r2SCAN predicts that Hf$_3$C$_2$N (space group I4/mmm) has an average volume per atom of 12.2 Å3/atom. r2SCAN+U predicts that Ni2VO4F (space group C2/c) has a G of 37 GPa and an E of 99 GPa.